Simulation summary

When CuPt-ordered GaP0.5As0.5 (space group R3m, No. 160) is calculated with PBE, the C33 is 145.1 GPa, the C44 is 39.28 GPa, the polycrystalline Poisson's ratio ν (Hill average) is 0.240, the theoretical Vickers hardness (Hv, empirical model) is 6.674 GPa, the longitudinal sound speed in the polycrystalline material is 5.352 km/s and the aggregate shear-wave velocity VS is 3.132 km/s.
We ran SCAN on L12 Al3Zr (space group Pm-3m, No. 221) (remark: doubtful) and found that its average vF is 7.449 10⁵ m/s.
We ran r²SCAN on a 2D sheet of WSSe (both in-plane lattice constants changed by +1.6%) and found that its mean nearest-neighbour distance is 2.467 Å, its vertical height h between the lowest and highest atoms is 3.187 Å, its shortest bond length from W to its first coordination sphere is 2.430 Å and its maximum first-shell bond length around tungsten is 2.539 Å.
When MoWSe2Te2 (space group P-6m2, No. 187) (-0.75% isotropic strain within the (0001) plane) is calculated with PBE+D3(BJ) (remark: without LO-TO splitting), the highest-frequency Γ mode without LO–TO splitting is 339 cm⁻¹.
When Cu2GeHfO4 (space group P-3m1, No. 164) is calculated with PBE, the crystal density is 6.579 g/cm^3, the mean nearest-neighbour distance is 1.922 Å, the unit-cell edge length a is 3.389 Å, the cell parameter along the c axis is 11.22 Å and the average of the 6 shortest interatomic distances from the Ge site is 2.228 Å.
We ran PBE+D3(BJ) on ordered WS1.25Se0.75 (space group P3m1, No. 156) and found that its cell volume per atom is 18.3 Å3/atom.
When Hg6S2SeTe3 (space group Cm, No. 8) (+1% isotropic strain within the (001) plane) is calculated with LDA, the cell volume per atom is 29.8 Å3/atom.
When Co3Cu3Sn2 (space group R3m) is calculated with MACE-MPA-0 (machine-learned potential), the formation energy per atom is 0.20 eV atom⁻¹.